r²SCAN predicts that VPbSbO6 (P312) has a nearest neighbours (V–O) of 1.88 Å, a nearest neighbours (Sb–O) of 1.98 Å and a nearest neighbours (Pb–O) of 2.55 Å.